TASK predicts that SbSe2 (C2/m) (+2% biaxial strain in the (001) plane) has a theoretical energy gap of 1.58 eV.

PBEsol+SOC gives CoPd7 (Fm-3m) a theoretical energy gap of 0.00 eV.